Computed values

Q: What does r²SCAN+rVV10 give for a free-standing (211) film of 5 cation layers cut from antipolar orthorhombic (Pbca) HfO2 (indexed on a 10.0 × 5.2 × 5.0 Å cell, with 3 HF taken up on each face per 89 Å² cell) (remark: not checked against measurements)?
A: The mean F–cation distance for F atoms bonded to 1 cation at the surface is 1.98 Å, the average partial charge (Bader) on surface F attached to 1 cation is -0.74 e, the mean surface M–(μ_3-O) bond distance is 2.13 Å, the average q_Bader of surface O bound to 3 cations is -1.31 e, the mean surface M–(μ_4-O) bond distance is 2.16 Å and the average q_Bader of surface O bound to 4 cations is -1.34 e.